First-principles data

When L21 Co2FeGa is calculated with PBEsol+SOC, the DOS within ~0.2 eV of EF is 0.301 states/eV per atom, the maximum spin magnetic moment on a single atom is 2.717 μB and the maximum magnitude of the site-projected orbital moment is 0.051 μB.